compacted SiO2 glass, one Ar atom, at one supercell's bottleneck, ringed by 8 Si and 8 O atoms and centred 1.71 Å from the nearest atom of the empty host, with a closest Ar–O contact of 2.52 Å by r2SCAN+rVV10 (remark: the glass is a bond-switching model) => jump length across the barrier 6.4 Å, net displacement of the most displaced host atom in the barrier-crossing event 0.5 Å, diffusion barrier of that individual hop from its less stable site, with coarser settings 0.88 eV, hopping barrier for that one jump from its deeper minimum, using coarser settings 2.17 eV